Al4B2O (Cm) by WC (remark: doubtful: it includes the strain energy of another functional's geometry) -> energy relative to the composition-weighted average of B6O and Al6O in their R-3m forms 223.8 meV atom⁻¹